Calculated properties

Crystal	Space group	Theory	Result
Ba3ZrO5	P4/mmm, no. 123	DFT-r2SCAN	magnetic moment per atom 0.00 μB/atom
baddeleyite-type niobium oxynitride	-	r2SCAN+rVV10	formation enthalpy -2.05 eV/atom
NiGeSb	R-3m	DFT-r2SCAN	density 7.07 g/cc; cohesive energy 3.79 eV/atom; DOS at EF 0.302 per eV per atom
NV (charge state −1, cap = 2 × Ge, back = C) in zinc-blende SiC with strain components (−2%, −2%, +0.5%)	-	ΔSCF r2SCAN with Berry-phase dipoles	Stark dipole moment along z 0.899 D
ScRh6P4	P-6, no. 174	DFT-r2SCAN	formation enthalpy -0.95 eV/atom
Cu4HfTe4	P-43m, no. 215	r2SCAN+rVV10	magnetic moment per atom 0.00 μB/atom
ZnMo6S8	P1, no. 1	DFT-r2SCAN	density 5.40 g/cc; energy relative to competing phases 18 meV per atom; cohesive energy 4.71 eV/atom; DOS at EF 0.59 per eV per atom
VO(AsO4)	P4/n	DFT-r2SCAN	calculated energy gap 2.39 eV
LaMn2Si2 (001) surface	I4/mmm, no. 139	RPBE	activation barrier Ea for dissociating gaseous N2 on the surface, calculated with the RPBE functional 0.66 eV; RPBE energy barrier for N2 dissociation from the molecularly adsorbed state 1.05 eV; RPBE transition-state energy for N2 dissociation 0.66 eV; RPBE molecular adsorption energy of N2 -0.39 eV; RPBE energy of N2 fragments coadsorbed on neighboring sites -0.99 eV
In2O3: In2O3 with 2 Sn added and 3 In removed, in charge state −1, structure fdb4d9	-	our DFT code (PBEsol)	energy relative to the initial configuration -0.40 eV
HgAl8As9	I-4m2, no. 119	DFT-r2SCAN	calculated energy gap 0.00 eV
GaP grown in a hydrogen ambient (10^−2 bar, 700 °C, anion share 0.2) with Zn at a doping level of 10^18.5 cm⁻³ and given a post-growth anneal at 500 °C	-	VASP (PBEsol with hybrid band edges)	base-10 logarithm of the hole concentration per cm³ 18.22; log10 dopant solubility [cm^-3] 18.41; chemical potential excess over saturation 0.0199 eV